Calculated properties

We ran r²SCAN+SOC on holes in Sc2O3 (#167) (remark: The holes are so heavy that they may hop rather than move in bands, which the calculation assumes) and found that its Seebeck coefficient at 600 K (doping 1e+18 per cm³) is 898 μV/K, its Seebeck coefficient at 600 K (doping 1e+19 per cm³) is 699 μV/K, its Seebeck coefficient at 600 K (doping 1e+20 per cm³) is 501 μV/K and its Seebeck coefficient at 600 K (doping 1e+21 per cm³) is 304 μV/K.
When holes in InCdAgSe3 (#8) is calculated with r²SCAN+SOC (remark: The undoped crystal's own electrons and holes change the coefficient by 10 μV/K or more up to 10¹⁸ per cm³ at 300 K, up to 10¹⁹ at 600 K and up to 10²⁰ at 900 K, and the second set's often at heavier doping and lower temperature too. Those values, of which some even have their sign reversed, hang on the gap, and on giving electrons and holes the same relaxation time. r2SCAN usually makes a gap too narrow. HSE06 gives these bands a gap of 0.71 eV), the Seebeck coefficient at 600 K (doping 1e+18 per cm³) is -73 μV/K, the Seebeck coefficient at 600 K (doping 1e+19 per cm³) is 256 μV/K, the Seebeck coefficient at 600 K (doping 1e+20 per cm³) is 221 μV/K and the Seebeck coefficient at 600 K (doping 1e+21 per cm³) is 57 μV/K.
When holes in OsSc3C4 (#12) is calculated with r²SCAN+SOC (remark: The undoped crystal's own electrons and holes change the coefficient by 10 μV/K or more up to 10²¹ per cm³ at 300 K, up to 10²¹ at 600 K and up to 10²¹ at 900 K, and the second set's often at heavier doping and lower temperature too. Those values hang on the overlap, and on giving electrons and holes the same relaxation time. r2SCAN can close a real gap. HSE06 gives these bands no gap), the Seebeck coefficient at 600 K (doping 1e+18 per cm³) is 23 μV/K, the Seebeck coefficient at 600 K (doping 1e+19 per cm³) is 23 μV/K, the Seebeck coefficient at 600 K (doping 1e+20 per cm³) is 23 μV/K and the Seebeck coefficient at 600 K (doping 1e+21 per cm³) is 20 μV/K.
When n-type carriers in Pt2Ge3 (#62) is calculated with r²SCAN+SOC (remark: The undoped crystal's own electrons and holes change the coefficient by 10 μV/K or more up to 10²¹ per cm³ at 300 K, up to 10²¹ at 600 K and up to 10²¹ at 900 K, and the second set's often at heavier doping and lower temperature too. Those values hang on the overlap, and on giving electrons and holes the same relaxation time), the Seebeck coefficient at 600 K (doping 1e+18 per cm³) is -5 μV/K, the Seebeck coefficient at 600 K (doping 1e+19 per cm³) is -5 μV/K, the Seebeck coefficient at 600 K (doping 1e+20 per cm³) is -5 μV/K and the Seebeck coefficient at 600 K (doping 1e+21 per cm³) is -4 μV/K.